Simulation summary

Mo<sub>4</sub>TiSe<sub>8</sub>Te<sub>2</sub> in P3m1 was studied in PET-MAD-S 1.6 (machine-learned potential) (remark: doubtful: it includes the strain energy of another functional's geometry), where its ΔE<sub>f</sub> equals -0.6 eV/atom.
Within DFT (PBEsol), V<sub>2</sub>NiRh in Cmcm is found to have a ΔE<sub>f</sub> of -0.3 eV/atom.
Within r2SCAN+rVV10, HfZrPtSe<sub>6</sub> in Cm is found to have a ΔE<sub>f</sub> of -1.1 eV/atom.
Y<sub>4</sub>AlP<sub>5</sub> in I4/m was studied in PET-OMAD-S (machine-learned potential), where its ΔE<sub>f</sub> equals -1.3 eV/atom.